Relaxed structures from a DFT study of the reaction Al-N + NH3 → Al-NH2 + H-N of one molecule with one Al-N bond in amorphous Al3O3N

They can include metastable forms, forms that only their symmetry keeps from distorting, and reference structures, such as a clean host or a free molecule. Many lattices were held, and may come from another functional. Learned potentials proposed many of the starting structures, and made any amorphous part.

A cell of the film with the gas or its products, at a minimum along the reaction's path (48 Al, 3 H, 17 N and 48 O atoms), relaxed in r2SCAN+rVV10:
116
Lattice="10.8523 -0.1464 0.0521 -0.1467 10.4098 0.0056 0.0527 0.005 10.5906" pbc="T T T"
Al 4.645 2.732 0.061
N 0.262 4.246 0.24
O 4.081 1.076 0.291
O 9.21 2.127 0.336
Al 2.479 0.339 0.503
O 5.506 9.545 0.627
Al 2.013 4.519 0.816
N 0.941 1.174 0.9
N 4.865 6.588 0.856
Al 3.193 7.49 0.879
Al 0.682 7.156 1.296
O 7.74 8.144 1.305
N 9.864 6.177 1.363
Al 10.493 10.076 1.49
O 5.105 3.42 1.635
O 7.134 1.654 1.693
N 2.993 9.309 1.692
N 2.14 6.177 1.825
Al 6.235 7.351 1.854
Al 8.865 2.06 2.109
Al 10.239 4.388 2.13
Al 4.953 5.158 2.057
Al 4.733 9.827 2.234
O 2.216 3.573 2.307
O 8.495 3.859 2.296
Al 9.222 7.629 2.265
N 0.126 8.652 2.294
O 9.231 0.215 2.371
Al 1.219 2.172 2.494
O 6.588 5.788 2.575
O 10.441 2.571 2.728
Al 5.919 2.283 2.806
O 5.556 8.452 3.091
Al 1.679 9.378 3.055
O 5.256 0.721 3.407
O 1.619 0.779 3.428
Al 7.555 4.669 3.523
O 3.974 5.198 3.525
Al 2.107 5.296 3.548
O 0.31 4.896 3.629
O 8.522 8.094 3.85
Al 8.671 9.849 3.914
N 6.238 3.482 4.22
O 8.852 5.385 4.516
O 7.73 0.621 4.595
Al 4.552 4.092 4.768
Al 5.632 7.963 4.786
N 1.68 9.161 4.817
O 3.417 2.858 5.019
O 8.728 2.972 5.004
Al 10.147 4.094 5.036
O 9.964 10.271 5.005
Al 0.967 0.494 5.066
O 6.697 6.644 5.13
Al 5.927 0.466 5.227
Al 8.57 6.936 5.272
O 0.214 2.275 5.399
N 1.97 6.026 5.412
O 4.018 7.843 5.389
Al 9.308 1.386 5.462
Al 1.101 7.691 5.725
Al 7.162 3.098 5.827
O 6.145 9.243 5.856
Al 3.116 9.3 5.944
O 4.185 0.408 5.955
O 10.203 7.465 6.005
O 4.741 5.097 6.205
Al 3.573 6.452 6.439
O 6.422 1.649 6.511
Al 3.168 1.987 6.481
O 1.783 0.795 6.688
Al 6.355 5.843 6.72
N 10.472 4.319 6.915
Al 1.407 5.027 6.894
O 8.195 6.604 7.055
O 9.283 1.497 7.209
Al 0.218 2.624 7.228
N 7.281 4.285 7.175
O 2.026 3.381 7.295
N 2.06 8.458 7.309
O 8.153 9.058 7.437
O 5.381 7.163 7.532
Al 9.519 7.846 7.642
Al 8.979 5.101 7.726
Al 6.385 8.741 7.658
O 4.196 2.484 7.915
Al 1.34 10.07 8.034
Al 5.672 1.516 8.096
N 2.721 5.801 8.07
O 10.481 9.428 8.075
Al 9.107 0.059 8.164
O 5.338 10.158 8.409
Al 3.504 4.141 8.453
O 0.389 1.789 8.783
O 10.028 6.525 8.812
Al 2.36 7.444 8.796
Al 6.836 4.078 8.944
O 5.329 5.022 9.088
O 6.682 7.897 9.377
O 2.477 10.185 9.422
O 8.454 4.656 9.473
Al 5.276 6.779 9.498
N 6.276 2.456 9.612
O 3.906 8.024 9.632
N 8.093 0.071 9.695
H 10.699 9.154 9.801
Al 4.314 9.812 9.811
O 3.261 3.775 10.232
Al 9.894 5.41 10.248
H 9.179 9.758 10.2
Al 0.088 2.433 10.356
O 1.583 7.56 10.373
Al 7.633 1.599 10.52
Al 7.136 9.118 10.521
H 9.722 8.169 10.577
N 10.022 9.145 10.56

A cell of the film with the gas or its products, at a minimum along the reaction's path (48 Al, 3 H, 17 N and 48 O atoms), relaxed in r2SCAN+rVV10:
116
Lattice="10.8523 -0.1464 0.0521 -0.1467 10.4098 0.0056 0.0527 0.005 10.5906" pbc="T T T"
Al 4.764 2.816 0.05
Al 7.722 1.628 0.123
Al 7.209 9.226 0.096
O 4.083 1.177 0.265
N 0.434 4.182 0.325
Al 2.458 0.412 0.454
O 9.256 2.332 0.574
O 5.601 9.72 0.712
N 0.874 1.203 0.857
Al 2.129 4.534 0.904
N 4.86 6.716 0.942
Al 3.211 7.578 0.873
Al 10.223 -0.102 1.12
Al 0.699 7.215 1.149
N 9.94 6.155 1.186
O 7.732 8.146 1.391
O 5.129 3.504 1.647
N 2.977 9.399 1.653
O 7.163 1.752 1.823
N 2.141 6.263 1.829
N -0.031 8.843 1.834
Al 6.209 7.433 1.955
Al 10.266 4.48 2.076
Al 4.932 5.24 2.098
Al 9.26 7.587 2.121
O 8.519 4.007 2.345
Al 4.711 9.892 2.291
Al 8.851 2.207 2.394
O 2.259 3.557 2.366
O 9.259 0.373 2.512
Al 1.185 2.196 2.488
O 6.538 5.874 2.662
Al 5.875 2.355 2.846
O 10.48 2.725 2.924
Al 1.514 9.481 2.894
O 5.564 8.542 3.199
O 1.563 0.809 3.44
O 5.233 0.794 3.438
Al 7.507 4.745 3.554
O 0.286 5.071 3.559
O 3.928 5.215 3.568
Al 2.067 5.396 3.603
O 8.692 7.98 3.787
Al 8.731 9.751 3.895
N 6.223 3.539 4.236
O 7.711 0.405 4.647
O 8.818 5.293 4.59
N 1.643 9.081 4.672
O 8.677 2.751 4.798
Al 10.133 3.928 4.808
Al 4.545 4.114 4.816
Al 5.667 7.943 4.883
Al 0.935 0.442 5.087
O 9.946 10.131 5.082
Al 5.971 0.405 5.23
O 3.397 2.908 5.173
O 6.804 6.688 5.219
Al 8.658 6.884 5.287
O 4.039 7.726 5.404
Al 9.216 1.217 5.533
O 0.156 2.081 5.474
N 1.877 5.98 5.503
Al 1.087 7.661 5.701
Al 7.209 3.114 5.803
Al 3.107 9.19 5.818
O 4.208 0.279 5.866
O 10.208 7.57 6.033
O 6.136 9.213 5.975
O 4.822 5.153 6.195
O 6.322 1.709 6.439
Al 3.311 1.769 6.428
Al 3.493 6.319 6.408
N 10.362 4.201 6.609
O 1.872 0.723 6.688
Al 6.397 5.87 6.806
O 9.057 1.558 7.23
Al 0.057 2.673 7.196
N 7.34 4.299 7.171
Al 1.113 5.155 7.156
O 8.342 6.683 7.167
N 2.123 8.394 7.248
O 1.702 3.437 7.63
Al 9.113 5.063 7.605
Al 9.445 8.166 7.569
O 5.559 7.2 7.667
O 8.161 9.405 7.652
Al 6.452 8.836 7.752
O 4.136 2.451 7.934
Al 1.468 9.953 8.004
Al 5.735 1.618 8.098
N 2.86 5.753 8.091
O 10.598 9.551 8.103
Al 9.416 0.322 8.454
Al 3.171 3.973 8.471
O -0.033 5.919 8.469
O 5.461 10.285 8.499
Al 2.525 7.408 8.752
O 10.794 1.67 8.856
Al 7.056 4.104 8.997
O 8.706 4.658 9.385
O 5.772 5.155 9.429
N 9.5 7.773 9.446
O 2.538 10.25 9.386
O 6.744 8.111 9.495
N 6.455 2.428 9.634
Al 5.426 6.867 9.578
O 3.996 8.115 9.646
H 10.469 7.539 9.657
H 8.832 7.095 9.809
H 9.296 8.675 9.887
Al 4.388 9.912 9.866
Al 10.226 5.216 10.113
N 8.752 0.007 10.284
O 3.347 3.821 10.259
O 1.652 7.586 10.273
Al 0.071 2.489 10.397

A cell of the film with the gas or its products, at a minimum along the reaction's path (48 Al, 3 H, 17 N and 48 O atoms), relaxed in r2SCAN+rVV10:
116
Lattice="10.8523 -0.1464 0.0521 -0.1467 10.4098 0.0056 0.0527 0.005 10.5906" pbc="T T T"
Al 4.598 2.719 0.094
N 0.266 4.205 0.222
O 4.101 1.042 0.341
O 9.162 2.167 0.349
Al 2.481 0.272 0.466
O 5.691 9.547 0.652
N 0.883 1.06 0.826
Al 2.012 4.487 0.801
N 4.867 6.57 0.86
Al 3.21 7.475 0.879
Al 0.702 7.12 1.27
Al 10.387 9.941 1.329
N 9.897 6.118 1.37
O 7.731 8.024 1.456
O 7.102 1.689 1.713
O 5.075 3.411 1.655
N 3.036 9.284 1.67
N 2.15 6.138 1.816
Al 6.197 7.341 1.889
Al 8.845 2.038 2.127
Al 10.251 4.341 2.123
Al 4.928 5.147 2.071
O 2.215 3.48 2.232
N 0.139 8.628 2.231
Al 4.795 9.83 2.208
O 9.198 0.178 2.298
O 8.502 3.847 2.32
Al 9.243 7.548 2.307
Al 1.2 2.094 2.418
O 6.544 5.763 2.615
O 10.44 2.519 2.699
Al 5.885 2.292 2.839
Al 1.682 9.379 3.015
O 5.534 8.447 3.126
O 5.259 0.715 3.424
O 1.668 0.768 3.401
Al 7.556 4.666 3.539
O 3.944 5.17 3.54
O 0.326 4.848 3.615
Al 2.098 5.297 3.557
O 8.588 8.089 3.894
Al 8.685 9.839 3.871
N 6.232 3.483 4.244
O 8.871 5.41 4.508
O 7.75 0.63 4.551
Al 4.551 4.093 4.795
Al 5.651 7.975 4.816
N 1.691 9.151 4.789
O 10.136 -0.124 4.934
Al 0.992 0.499 5.035
O 3.413 2.862 5.04
O 8.73 2.996 4.97
Al 10.151 4.11 5.031
Al 5.937 0.469 5.228
O 6.717 6.655 5.151
Al 8.588 6.946 5.302
Al 9.327 1.4 5.381
O 0.228 2.282 5.368
N 1.944 6.022 5.41
O 4.039 7.84 5.42
Al 1.1 7.7 5.726
Al 7.179 3.099 5.833
Al 3.122 9.3 5.932
O 6.182 9.259 5.875
O 4.192 0.407 5.984
O 10.214 7.48 6.05
O 4.74 5.125 6.216
Al 3.535 6.446 6.416
O 6.434 1.652 6.507
Al 3.138 1.995 6.496
O 1.764 0.78 6.693
Al 6.36 5.867 6.737
N 10.458 4.319 6.903
Al 1.393 5.02 6.909
O 9.262 1.51 7.119
O 8.207 6.617 7.081
Al 0.194 2.627 7.197
N 7.28 4.295 7.174
O 1.984 3.364 7.308
N 2.078 8.444 7.295
O 8.196 9.092 7.491
O 5.456 7.2 7.577
Al 8.982 5.101 7.736
Al 9.53 7.834 7.693
Al 6.436 8.764 7.691
O 4.193 2.52 7.889
Al 1.379 10.031 8.047
Al 9.192 0.109 8.116
Al 5.65 1.538 8.074
N 2.723 5.804 8.058
O 10.513 9.42 8.141
Al 3.56 4.185 8.458
O 5.44 10.194 8.452
O 0.239 1.771 8.757
O 10.044 6.466 8.813
Al 2.423 7.459 8.794
Al 6.811 4.104 8.936
O 5.327 5.069 9.073
O 6.782 7.939 9.425
O 2.557 10.192 9.382
O 8.436 4.636 9.484
Al 5.356 6.829 9.522
N 6.203 2.502 9.608
O 3.968 8.045 9.637
N 8.14 0.241 9.683
H 10.084 9.146 9.701
Al 4.467 9.806 9.886
H 9.01 0.404 10.202
O 3.265 3.774 10.212
Al 0.053 2.411 10.347
Al 9.893 5.363 10.254
O 1.63 7.551 10.366
Al 7.534 1.729 10.556
H 9.846 7.91 10.636
N 9.591 8.896 10.566
Al 7.554 9.029 10.57

A cell of the film after the reaction (48 Al, 3 H, 17 N and 48 O atoms), relaxed in r2SCAN+rVV10:
116
Lattice="10.8523 -0.1464 0.0521 -0.1467 10.4098 0.0056 0.0527 0.005 10.5906" pbc="T T T"
Al 4.605 2.705 0.146
N 0.258 4.191 0.206
O 4.077 1.041 0.356
O 9.147 2.126 0.393
Al 2.463 0.263 0.474
O 5.661 9.55 0.655
N 0.883 1.083 0.827
Al 1.999 4.486 0.814
N 4.865 6.58 0.867
Al 3.202 7.47 0.891
Al 0.691 7.123 1.271
Al 10.351 9.987 1.329
N 9.89 6.12 1.365
O 7.732 8.043 1.451
O 7.079 1.696 1.74
O 5.069 3.417 1.694
N 3.012 9.279 1.678
N 2.136 6.135 1.824
Al 6.196 7.363 1.888
Al 10.23 4.34 2.121
Al 4.924 5.16 2.086
Al 8.822 2.04 2.164
N 0.113 8.644 2.202
Al 4.771 9.841 2.212
O 9.177 0.189 2.332
O 2.184 3.501 2.274
O 8.482 3.857 2.328
Al 9.237 7.555 2.302
Al 1.184 2.095 2.442
O 6.539 5.783 2.618
O 10.428 2.528 2.704
Al 5.874 2.296 2.876
Al 1.648 9.37 3.017
O 5.53 8.465 3.128
O 5.224 0.723 3.434
O 1.619 0.751 3.422
Al 7.531 4.675 3.547
O 0.29 4.861 3.618
O 3.938 5.175 3.551
Al 2.085 5.251 3.555
O 8.564 8.082 3.885
Al 8.635 9.831 3.882
N 6.217 3.497 4.269
O 7.706 0.643 4.544
O 8.836 5.427 4.52
Al 4.536 4.104 4.821
Al 5.636 7.983 4.816
N 1.654 9.111 4.787
O 8.72 2.995 4.951
Al 10.097 4.161 5.03
O 9.931 10.241 4.967
Al 0.937 0.455 5.061
O 3.367 2.901 5.077
Al 5.906 0.475 5.246
O 6.698 6.664 5.15
Al 8.566 6.967 5.308
Al 9.283 1.377 5.381
O 0.185 2.197 5.399
N 1.927 5.972 5.42
O 4.027 7.842 5.415
Al 1.083 7.649 5.72
Al 7.183 3.106 5.851
Al 3.097 9.306 5.917
O 6.198 9.259 5.876
O 4.18 0.405 5.986
O 10.197 7.475 6.056
O 4.732 5.151 6.234
Al 3.494 6.452 6.412
O 6.381 1.683 6.511
Al 3.033 2.034 6.527
O 1.789 0.678 6.696
Al 6.346 5.889 6.739
N 10.41 4.342 6.892
Al 1.39 4.933 6.914
O 9.145 1.545 7.103
O 8.171 6.678 7.092
Al 0.046 2.633 7.193
N 7.276 4.325 7.181
O 1.804 3.238 7.296
N 2.11 8.357 7.283
O 5.469 7.221 7.599
O 8.239 9.187 7.559
Al 8.968 5.158 7.742
Al 9.521 7.894 7.697
Al 6.481 8.766 7.673
O 4.139 2.602 7.89
Al 1.427 9.928 8.032
Al 5.569 1.581 8.06
N 2.719 5.737 8.06
O 10.561 9.406 8.158
Al 9.323 0.242 8.256
O 5.377 10.214 8.425
Al 3.727 4.281 8.561
O 10.829 1.555 8.808
O 10.019 6.491 8.812
Al 2.425 7.392 8.801
Al 6.835 4.099 8.945
H 7.156 0.172 9.035
O 5.361 5.099 9.094
O 6.792 7.986 9.439
O 2.553 10.179 9.388
O 8.443 4.641 9.491
Al 5.383 6.873 9.538
N 7.983 0.273 9.62
N 6.184 2.51 9.621
O 3.955 8.031 9.639
H 10.072 9.23 9.698
Al 4.443 9.795 9.884
Al 9.898 5.377 10.249
O 3.304 3.804 10.263
Al 10.856 2.247 10.41
O 1.621 7.528 10.359
Al 7.543 1.729 10.589
H 9.823 7.999 10.618
N 9.563 8.986 10.556
Al 7.582 9.079 10.585

A cell of the film with the gas or its products, at a minimum along the reaction's path (48 Al, 3 H, 17 N and 48 O atoms), relaxed in r2SCAN+rVV10:
116
Lattice="10.8304 -0.0225 -0.1457 -0.0193 10.6242 0.0151 -0.1452 0.0149 10.4436" pbc="T T T"
Al 6.604 0.889 0.007
Al 8.242 7.054 0.014
O 9.359 3.248 0.082
Al 2.12 8.989 0.084
O 3.675 8.105 0.232
Al 9.051 10.272 0.199
H 3.246 2.466 0.447
Al 0.503 5.846 0.419
O 9.278 8.502 0.444
Al 1.385 1.085 0.52
O 7.439 5.328 0.523
O 5.335 10.372 0.458
H 4.897 2.642 0.602
N 3.995 3.131 0.618
O 1.038 7.478 0.604
O 6.638 2.61 0.669
Al 5.869 6.092 0.781
N 6.596 7.792 0.771
O 8.033 0.603 1.307
Al 3.87 0.403 1.417
N 4.259 5.738 1.546
Al 10.71 8.484 1.573
O 1.368 9.564 1.646
Al 9.783 3.616 1.823
O 0.066 5.051 1.939
O 2.264 1.487 2.074
Al 3.831 4.105 2.211
O 5.063 1.309 2.383
Al 6.509 2.565 2.554
Al 6.804 8.037 2.599
O 9.859 9.787 2.607
O 3.906 9.727 2.663
O 10.711 2.523 2.867
O 10.692 7.298 2.906
Al 8.33 0.161 2.973
N 8.275 3.584 2.971
O 2.281 4.147 3.026
Al 4.051 6.591 3.138
O 7.981 6.761 3.086
Al 2.342 9.065 3.055
O 5.254 3.7 3.232
Al 1.076 5.895 3.24
Al 1.609 2.531 3.372
N 2.414 7.275 3.39
N 6.98 9.608 3.476
O 5.506 7.398 3.58
Al 5.286 10.532 3.579
O 6.913 1.422 3.857
Al 7.944 5.123 3.938
Al 9.409 7.231 4.051
Al 9.312 2.606 4.334
O 1.486 9.93 4.345
Al 10.51 10.032 4.301
O 9.398 0.81 4.373
N 4.056 5.702 4.844
O 9.343 5.685 4.89
Al 5.103 4.222 4.954
O 1.066 5.716 5.047
O 6.618 5.23 5.09
N 9.287 8.73 5.068
O 2.127 2.136 5.159
Al 2.551 6.669 5.194
Al 7.56 9.365 5.212
Al 5.62 6.74 5.325
N 4.39 10.495 5.282
O 10.532 3.348 5.371
Al 6.67 1.704 5.563
O 7.994 2.855 5.723
Al 3.705 1.477 5.851
O 6.328 8.298 5.908
Al 2.364 9.81 5.982
N 5.109 2.702 6.096
Al 10.651 5.099 6.09
N 7.07 0.122 6.432
N 2.704 8.03 6.434
Al 0.93 2.633 6.504
O 0.6 9.848 6.582
Al 10.079 8.64 6.665
Al 5.482 9.726 6.665
O 5.233 6.434 7.098
O 2.952 0.573 7.245
N 10.646 6.981 7.207
Al 8.154 3.45 7.345
O 1.136 4.174 7.402
O 9.34 4.699 7.426
Al 4.021 7.572 7.708
O 0.32 1.593 7.785
Al 1.462 7.644 7.842
Al 8.141 0.316 7.882
O 9.425 9.761 7.852
Al 5.13 2.985 8.014
Al 9.347 6.233 8.243
O 8.671 2.005 8.251
N 4.766 9.18 8.348
N 6.718 3.992 8.437
Al 6.236 5.803 8.362
Al 0.26 10.51 8.374
O 3.583 3.605 8.494
O 2.748 6.761 8.631
O 7.69 6.828 8.635
Al 3.866 0.23 8.807
O 5.275 1.422 8.887
O 1.244 9.072 8.889
Al 1.935 3.911 8.952
Al 10.202 2.182 9.28
O 7.531 10.521 9.479
O 5.008 6.089 9.608
N 10.471 0.481 10.024
O 1.034 2.729 10.009
O 9.64 6.058 9.954
H 3.897 3.673 10.166
Al 7.507 3.767 10.196
O 1.856 5.154 10.241
Al 5.168 8.772 10.222
N 2.723 0.219 10.271
Al 3.268 6.344 10.315

A cell of the film with the gas or its products, at a minimum along the reaction's path (48 Al, 3 H, 17 N and 48 O atoms), relaxed in r2SCAN+rVV10:
116
Lattice="10.8304 -0.0225 -0.1457 -0.0193 10.6242 0.0151 -0.1452 0.0149 10.4436" pbc="T T T"
Al 6.598 0.975 -0.005
H 4.418 2.974 0.025
Al 8.253 7.082 -0.004
O 9.381 3.285 0.106
Al 2.088 8.913 0.058
O 3.665 8.12 0.246
Al 9.002 10.288 0.214
O 5.207 10.513 0.316
Al 0.53 5.857 0.412
H 2.875 2.788 0.454
O 7.474 5.395 0.512
O 9.261 8.524 0.454
O 1.013 7.508 0.646
O 6.646 2.67 0.679
N 3.833 2.705 0.814
Al 5.898 6.127 0.772
N 6.599 7.85 0.796
Al 1.213 0.745 0.934
O 7.996 0.608 1.32
Al 3.902 0.827 1.432
N 4.3 5.661 1.496
Al 10.664 8.487 1.59
O 1.331 9.612 1.606
Al 9.824 3.664 1.833
O 0.119 5.089 1.946
Al 3.878 3.995 2.144
O 2.202 1.393 2.265
O 5.25 1.249 2.55
Al 6.579 2.592 2.548
O 3.856 9.844 2.505
Al 6.826 8.078 2.622
O 9.871 9.832 2.606
O 10.728 2.518 2.825
O 10.711 7.339 2.938
Al 8.332 0.232 3.014
N 8.334 3.69 2.954
O 2.349 4.127 3.037
Al 2.381 9.09 3.019
Al 4.072 6.525 3.097
O 8.002 6.825 3.127
O 5.303 3.703 3.22
Al 1.104 5.937 3.23
N 2.461 7.292 3.34
Al 1.598 2.574 3.459
O 5.476 7.443 3.544
N 6.972 9.657 3.508
Al 5.192 10.39 3.566
O 7.248 1.573 3.856
Al 7.979 5.172 3.947
Al 9.436 7.258 4.094
Al 9.269 2.615 4.343
O 1.507 9.883 4.336
Al 10.545 10.038 4.316
O 9.506 0.825 4.423
N 4.08 5.709 4.823
Al 5.128 4.229 4.926
O 9.368 5.717 4.921
O 1.098 5.752 5.03
O 6.633 5.26 5.068
N 9.303 8.763 5.086
O 2.145 2.119 5.217
Al 2.592 6.692 5.17
Al 7.575 9.39 5.228
O 10.57 3.356 5.338
Al 5.625 6.756 5.304
N 4.336 10.445 5.277
Al 6.739 1.745 5.539
O 8.038 2.905 5.783
Al 3.738 1.477 5.887
O 6.332 8.314 5.895
Al 2.418 9.811 5.974
N 5.15 2.706 6.071
Al 10.697 5.102 6.083
N 7.068 0.15 6.428
N 2.758 8.032 6.428
Al 0.934 2.637 6.525
O 0.648 9.852 6.595
Al 10.103 8.665 6.676
Al 5.483 9.733 6.665
O 5.264 6.433 7.077
N 10.679 7.004 7.195
O 3.062 0.576 7.323
Al 8.213 3.471 7.403
O 1.2 4.189 7.377
O 9.411 4.708 7.446
Al 4.07 7.567 7.72
O 0.36 1.582 7.81
Al 1.498 7.659 7.806
Al 8.141 0.35 7.892
O 9.435 9.794 7.856
Al 5.173 3.043 8.007
Al 9.393 6.252 8.239
O 8.72 2.015 8.295
Al 6.287 5.843 8.345
N 4.817 9.171 8.367
Al 0.262 10.517 8.384
N 6.766 4.039 8.451
O 3.652 3.637 8.551
O 2.772 6.791 8.631
O 7.736 6.871 8.615
O 5.372 1.474 8.839
Al 4.037 0.226 8.875
O 1.233 9.064 8.888
Al 1.994 3.94 8.954
Al 10.267 2.203 9.349
O 7.511 10.545 9.484
O 5.066 6.21 9.581
H 2.189 1.047 9.674
O 1.052 2.802 9.976
O 9.668 6.095 9.953
N 10.456 0.479 10.088
N 2.626 0.291 10.241
Al 7.531 3.808 10.224
O 1.883 5.206 10.232
Al 3.328 6.317 10.286
Al 5.163 8.813 10.264

A cell of the film after the reaction (48 Al, 3 H, 17 N and 48 O atoms), relaxed in r2SCAN+rVV10:
116
Lattice="10.8304 -0.0225 -0.1457 -0.0193 10.6242 0.0151 -0.1452 0.0149 10.4436" pbc="T T T"
Al 6.64 0.96 0.013
H 4.405 2.866 0.039
Al 8.28 7.073 0.035
Al 2.314 9.303 0.01
O 2.354 4.858 0.064
O 9.212 3.231 0.202
Al 3.049 6.483 0.194
O 3.67 8.21 0.189
Al 9.075 10.307 0.222
Al 0.553 5.228 0.289
H 2.88 2.779 0.442
O 9.398 8.526 0.434
O 5.302 10.502 0.397
O 7.365 5.425 0.51
O 1.286 6.961 0.629
O 6.571 2.641 0.74
Al 5.814 6.257 0.672
N 3.811 2.667 0.844
N 6.659 7.909 0.803
O 8.032 0.618 1.328
Al 3.868 0.786 1.44
Al 0.089 8.049 1.359
N 4.306 5.8 1.527
O 1.315 9.395 1.512
Al 0.53 0.658 1.701
Al 9.764 3.534 1.884
Al 3.842 4.089 2.031
O 0.087 4.907 1.985
O 2.186 1.18 2.318
O 3.858 9.751 2.489
O 5.178 1.212 2.649
O 0.038 2.27 2.597
Al 6.457 2.544 2.583
Al 6.852 8.093 2.627
O 10.105 10.25 2.553
O 10.701 7.298 2.781
Al 8.364 0.324 3.035
O 2.346 4.104 3.004
Al 2.36 9.042 3.012
N 8.38 3.656 3.065
Al 1.125 5.885 3.149
O 8.034 6.848 3.102
O 5.25 3.736 3.163
Al 4.105 6.575 3.161
Al 1.666 2.521 3.4
N 2.459 7.271 3.366
N 7.052 9.678 3.504
O 5.495 7.521 3.599
Al 5.187 10.293 3.563
O 7.242 1.607 3.905
Al 7.994 5.213 3.925
Al 9.508 7.28 4.033
Al 10.601 10.129 4.345
O 1.536 9.829 4.374
O 9.505 0.888 4.518
Al 9.06 2.624 4.552
N 4.08 5.718 4.839
Al 5.107 4.223 4.885
O 1.038 5.789 4.948
O 9.356 5.775 4.917
O 6.625 5.243 5.012
N 9.411 8.806 5.034
O 2.131 2.106 5.171
Al 2.563 6.664 5.213
Al 7.642 9.385 5.223
O 10.53 3.329 5.303
Al 5.647 6.745 5.329
N 4.374 10.36 5.283
Al 6.656 1.691 5.587
Al 3.726 1.428 5.822
O 7.912 2.893 5.904
O 6.457 8.259 5.911
N 5.105 2.686 6.031
Al 10.682 5.136 6.035
Al 2.477 9.728 6.034
N 7.086 0.109 6.444
Al 0.97 2.698 6.514
N 2.773 7.941 6.572
Al 10.161 8.718 6.686
Al 5.523 9.626 6.67
O 0.722 9.897 6.669
O 1.301 4.338 7.143
O 5.293 6.391 7.064
N 10.676 7.048 7.231
O 3.075 0.552 7.259
O 9.376 4.755 7.397
Al 8.186 3.512 7.481
Al 8.164 0.371 7.897
O 0.501 1.702 7.931
Al 1.487 7.636 7.917
O 9.511 9.879 7.87
Al 5.157 3.05 7.973
Al 4.105 7.383 7.966
O 8.749 2.035 8.285
Al 6.354 5.89 8.344
Al 9.449 6.245 8.302
O 3.598 3.576 8.438
N 4.827 9.16 8.365
Al 0.336 10.603 8.443
N 6.727 4.063 8.499
O 7.803 6.891 8.649
O 2.623 6.541 8.747
Al 4.084 0.279 8.765
O 5.442 1.486 8.809
Al 2.082 4.342 8.769
O 1.2 9.052 9.019
Al 10.223 2.346 9.357
O 5.098 6.494 9.459
O 7.575 10.546 9.499
O 0.403 3.821 9.556
H 2.093 1.033 9.945
O 9.707 6.089 10.046
N 2.837 0.367 10.157
N 10.535 0.645 10.197
Al 5.227 8.848 10.229
Al 7.418 3.82 10.296

A cell of the film with the gas or its products, at a minimum along the reaction's path (48 Al, 3 H, 17 N and 48 O atoms), relaxed in r2SCAN+rVV10:
116
Lattice="10.8304 -0.0225 -0.1457 -0.0193 10.6242 0.0151 -0.1452 0.0149 10.4436" pbc="T T T"
Al 6.65 0.914 -0.048
Al 9.123 10.247 0.039
O 9.414 3.267 0.081
Al 2.18 9.008 0.063
Al 8.283 6.911 0.173
O 3.728 8.094 0.313
Al 1.424 1.155 0.445
O 9.31 8.478 0.42
Al 0.589 5.814 0.472
O 6.791 2.569 0.635
O 1.088 7.467 0.573
O 5.421 10.472 0.643
O 7.442 5.238 0.685
Al 5.862 6.024 0.795
N 6.604 7.746 0.77
O 8.165 0.525 1.221
Al 3.851 0.721 1.342
N 4.255 5.544 1.517
O 1.448 9.537 1.623
O 4.601 2.283 1.734
Al -0.036 8.49 1.699
Al 9.798 3.609 1.833
O 2.162 1.502 2.036
O 0.159 4.997 1.988
Al 3.959 3.857 2.219
Al 6.467 2.734 2.456
Al 6.802 8.015 2.584
O 10.013 9.709 2.662
O 3.939 10.092 2.674
Al 8.525 -0.009 2.815
O 10.698 2.532 2.927
O 10.704 7.255 2.871
N 8.265 3.55 2.992
Al 2.449 9.146 3.018
O 2.417 4.079 3.06
Al 4.046 6.428 3.124
O 7.988 6.754 3.082
O 5.42 3.919 3.34
Al 1.105 5.935 3.257
Al 1.61 2.534 3.362
N 2.486 7.315 3.373
N 7.032 9.633 3.395
O 5.463 7.375 3.495
O 6.26 1.426 3.719
Al 5.325 10.433 3.714
Al 7.931 5.114 3.969
Al 9.428 7.237 4.036
O 9.292 0.772 4.309
Al 9.337 2.585 4.309
O 1.558 9.95 4.32
Al 10.577 9.999 4.436
N 4.072 5.748 4.928
O 9.366 5.69 4.873
Al 5.132 4.287 5.054
O 1.096 5.761 5.056
N 9.283 8.723 5.066
Al 7.585 9.436 5.129
O 2.102 2.154 5.162
O 6.663 5.321 5.2
Al 2.576 6.735 5.205
Al 5.599 6.806 5.306
N 4.33 10.515 5.327
O 10.495 3.363 5.405
Al 6.527 1.736 5.467
O 7.91 2.822 5.632
O 6.186 8.445 5.719
Al 3.652 1.52 5.878
Al 2.37 9.815 5.967
N 5.053 2.736 6.146
Al 10.662 5.145 6.103
N 7.054 0.183 6.372
Al 0.952 2.712 6.5
N 2.736 8.059 6.465
O 0.565 9.833 6.482
Al 5.433 9.803 6.673
Al 9.867 8.596 6.781
O 5.364 6.577 7.145
H 7.532 9.16 7.241
O 2.91 0.578 7.255
Al 8.121 3.483 7.254
N 10.645 6.975 7.286
H 7.3 7.588 7.272
O 1.197 4.226 7.417
O 9.34 4.692 7.396
N 7.983 8.293 7.512
Al 8.179 0.494 7.802
O 0.393 1.664 7.769
Al 4.052 7.623 7.758
Al 1.465 7.662 7.847
O 9.528 10.043 7.783
Al 5.129 2.935 8.095
O 8.723 2.114 8.207
Al 0.365 10.582 8.291
N 6.711 3.923 8.421
Al 6.184 5.69 8.399
Al 9.407 6.133 8.351
N 4.8 9.228 8.401
H 7.974 8.379 8.521
O 3.615 3.492 8.642
O 2.776 6.818 8.669
Al 3.853 0.263 8.785
O 5.327 1.346 8.866
O 7.706 6.442 8.886
O 1.289 9.12 8.856
Al 1.996 3.886 8.994
Al 10.236 2.218 9.259
O 7.563 10.554 9.374
O 4.999 6.031 9.624
N 10.534 0.505 9.976
O 1.03 2.771 10.011
O 9.707 5.995 10.068
N 2.763 0.241 10.249
Al 7.562 3.766 10.177
O 1.898 5.145 10.243
Al 3.297 6.301 10.33
Al 5.179 8.858 10.339
